1. bare tetragonal SrTiO3(001), TiO2-ended, ordered monolayer of the carboxylic acid C7H6O2 (R-COOH → RCOO* + H*, R = phenyl, H* on a surface anion): r2SCAN+rVV10 on rev-vdW-DF2 geometries (remark: this kind of calculation missed its lab check) packing density with the lowest energy per molecule (out of 2.2, 3.3 and 4.95) 3.30 molecules/nm²
2. bare Al(111) substrate, ordered monolayer of the thiol C7H8S (R-SH → RS* + ½ H2, R = benzyl): r2SCAN+rVV10 on rev-vdW-DF2 geometries (remark: this kind of calculation missed its lab check) packing density with the lowest energy per molecule (out of 3.63, 4.15 and 4.84) 3.63 molecules/nm²
3. bare hexagonal La2O3(0001), ordered monolayer of the phosphonic acid C12H27O3P (R-PO(OH)2 → RPO3H* + H*, R = dodecyl, H* on a surface anion): rev-vdW-DF2 (remark: this kind of calculation missed its lab check; at one density or more, protons moved, so the layer isn't quite the equation's product; at one density or more, includes a rearrangement of the surface) packing density with the lowest energy per molecule (out of 2.99, 3.74 and 4.99) 2.99 molecules/nm²
4. bare Ni(111) substrate, ordered monolayer of the sulfonic acid C12H26O3S (R-SO3H → RSO3* + ½ H2, R = dodecyl): rev-vdW-DF2 (remark: this kind of calculation missed its lab check) packing density with the lowest energy per molecule (out of 3.21, 3.85 and 4.81) 4.81 molecules/nm²
5. pristine m-ZrO2(-111), ordered monolayer of the amine C6H7N (R-NH2 → RNH2*, R = phenyl): r2SCAN+rVV10 on rev-vdW-DF2 geometries (remark: this kind of calculation missed its lab check) packing density with the lowest energy per molecule (out of 2.25 and 4.51) 2.25 molecules/nm²
6. bare Ru(0001) substrate, ordered monolayer of C6H6O (R-OH → RO* + ½ H2, R = phenyl): BEEF-vdW on rev-vdW-DF2 geometries (remark: this kind of calculation missed its lab check; at one density or more, a ring has leant over, and binds through its carbons) packing density with the lowest energy per molecule (out of 3.17, 3.97 and 4.54) 3.97 molecules/nm²
7. bare α-Al2O3(1-102), ordered monolayer of the phosphonic acid C18H39O3P (R-PO(OH)2 → RPO3H* + H*, R = octadecyl, H* on a surface anion): r2SCAN+rVV10 on rev-vdW-DF2 geometries (remark: this kind of calculation missed its lab check; at one density or more, protons moved, so the layer isn't quite the equation's product) packing density with the lowest energy per molecule (out of 2.74 and 4.11) 4.11 molecules/nm²
8. bare (10-10) surface of AlN, ordered monolayer of the phosphonic acid C11H26NO3P (R-PO(OH)2 → RPO3H* + H*, R = 11-aminoundecyl, H* on a surface anion): BEEF-vdW on rev-vdW-DF2 geometries (remark: this kind of calculation missed its lab check; at one density or more, protons moved, so the layer isn't quite the equation's product; at one density or more, the molecules pull a cation off the surface, and may etch it) packing density with the lowest energy per molecule (out of 2.59, 3.24 and 4.32) 3.24 molecules/nm²
9. adsorbate-free rutile-type TiO2(110), ordered monolayer of the sulfonic acid C18H38O3S (R-SO3H → RSO3* + H*, R = octadecyl, H* on a surface anion): rev-vdW-DF2 (remark: this kind of calculation missed its lab check; sensitive to the slab's thickness; at one density or more, not every molecule is bonded to the surface; at one density or more, protons moved, so the layer isn't quite the equation's product) packing density with the lowest energy per molecule (out of 2.61, 3.49 and 5.23) 2.61 molecules/nm²
10. bare Ag(111) substrate, ordered monolayer of the alkyne C20H38 (R-C≡CH → RCC* + ½ H2, R = octadecyl): rev-vdW-DF2 (remark: this kind of calculation missed its lab check) packing density with the lowest energy per molecule (out of 3.97, 4.63 and 5.56) 5.56 molecules/nm²
11. bare Rh(111) substrate, ordered monolayer of the carboxylic acid C12H24O3 (R-COOH → RCOO* + ½ H2, R = 11-hydroxyundecyl): optB88-vdW on rev-vdW-DF2 geometries (remark: this kind of calculation missed its lab check) packing density with the lowest energy per molecule (out of 4.02, 4.6 and 5.36) 4.02 molecules/nm²
12. bare RuAl(110), ordered monolayer of the thiol C12H23F3S (R-SH → RS* + ½ H2, R = 12,12,12-trifluorododecyl): r2SCAN+rVV10 on rev-vdW-DF2 geometries (remark: this kind of calculation missed its lab check; r2SCAN+rVV10's magnetism here may be an artefact) packing density with the lowest energy per molecule (out of 3.19 and 3.99) 3.99 molecules/nm²
13. bare Cu(110) substrate, ordered monolayer of the thiol C4H10S (R-SH → RS* + ½ H2, R = butyl): r2SCAN+rVV10 on rev-vdW-DF2 geometries (remark: this kind of calculation missed its lab check; without the metal adatoms that real thiolates bind) packing density with the lowest energy per molecule (out of 3.72, 4.46 and 5.58) 4.46 molecules/nm²
14. bare rutile GeO2(110), ordered monolayer of the phosphonic acid C8H19O3P (R-PO(OH)2 → RPO3H* + H*, R = octyl, H* on a surface anion): optB88-vdW on rev-vdW-DF2 geometries (remark: this kind of calculation missed its lab check; sensitive to the slab's thickness; at one density or more, not every molecule is bonded to the surface; at one density or more, a proton has passed between the heads, so the equation gives their average form) packing density with the lowest energy per molecule (out of 2.8, 3.74 and 4.2) 2.80 molecules/nm²
15. uncovered β-Ga2O3 (010) surface, ordered monolayer of the alcohol C10H5F17O (R-OH → RO* + H*, R = 1H,1H,2H,2H-perfluorodecyl, H* on a surface anion): BEEF-vdW on rev-vdW-DF2 geometries (remark: this kind of calculation missed its lab check; at one density or more, includes a rearrangement of the surface) packing density with the lowest energy per molecule (out of 1.46 and 2.91) 1.46 molecules/nm²
16. bare (10-10) surface of GaN, ordered monolayer of the thiol C7H8S (R-SH → RS* + H*, R = benzyl, H* on a surface anion): rev-vdW-DF2 (remark: this kind of calculation missed its lab check) packing density with the lowest energy per molecule (out of 2.43, 3.04 and 4.06) 2.43 molecules/nm²